orthorhombic MoTi [Pmmn, orthorhombic], (100) surface, 4.4 Å film by HSE06 → work function 4.5 eV
NiCu2Si [I-4m2], (100) surface, 9.0 Å film by LDA → work function 5.0 eV
orthorhombic Cu₉Ag [Cmmm, orthorhombic], (100) surface, 7.3 Å film by PBEsol → work function 4.6 eV
FeF₂, thin (001)-oriented layer, about 10 Å thick, with H for the outermost F by PBEsol → work function 4.4 eV
tetragonal Al₂Zn₄Ca [I4/mmm, tetragonal], (101) surface, 8.2 Å film by r2SCAN → work function 4.5 eV
Pt₃Ba₂, thin (110)-oriented layer, about 7 Å thick, with Pd for the outermost Pt by rev-vdW-DF2 → work function 3.1 eV
hexagonal Mo₂TaCN₂ [P6̄m2, hexagonal], (112̄0) surface, 7.2 Å film by optB88-vdW → work function 4.8 eV
orthorhombic Mo₄WNb [Cmm2, orthorhombic], (100) surface, 4.7 Å film by HSE06 → work function 3.9 eV
rhombohedral Ir₆Nb₇ [R3̄m, rhombohedral], (101̄1) surface, 4.5 Å film by LDA → work function 4.1 eV
rhombohedral Ag₃Mg₄Ge [R3̄m, rhombohedral], (112̄0) surface, 11.6 Å film by LDA → work function 3.9 eV
cubic PdRuP [F4̄3m, cubic], (110) surface, 7.8 Å film by HSE06 (remark: doubtful) → work function 4.7 eV
monoclinic Nb₂PdS₂Se₄ [C2/m, monoclinic], two-dimensional (2D) nanosheet, 2 layers by rVV10 → work function 5.5 eV
Ni5CuAl4 [P4/mmm], (110) surface, 4.1 Å film by PBEsol → work function 4.8 eV
NbPd3Zn2 [P4/mmm], (110) surface, 6.0 Å film by HSEsol → work function 4.5 eV
Mn3Fe2Co2 [R3m], (11-20) surface, 3.6 Å film by r2SCAN (remark: doubtful) → work function 3.9 eV
hexagonal AlNiZr [P6̄2m, hexagonal], (101̄0) surface, 17.8 Å film by r2SCAN → work function 3.7 eV
orthorhombic PtRu₆Ta₅ [Immm, orthorhombic], (001) surface, 12.7 Å film by r2SCAN → work function 4.7 eV
CuGe2P3 [Cc], (010) surface, 17.0 Å film by r²SCAN+D3(BJ)-ATM (remark: doubtful) → work function 4.8 eV
Sr2PdAg [Fm-3m], (110) surface, 7.9 Å film by PBEsol → work function 2.7 eV
Heusler AlNi₂Hf [Fm3̄m, cubic], (110) surface, 6.4 Å film by WC → work function 3.7 eV
monoclinic Ge₂SnTe₄ [C2/m, monoclinic], (110) surface, 15.5 Å film by MS1 → work function 4.8 eV
orthorhombic UBN [Cmcm, orthorhombic], (100) surface, 5.3 Å film by PBEsol → work function 3.4 eV
MnAsS4 [C2/m], sheet, 1 layer by rVV10 → work function 5.8 eV
NaHg [Cmcm], (001) surface, 7.7 Å film by LDA → work function 3.2 eV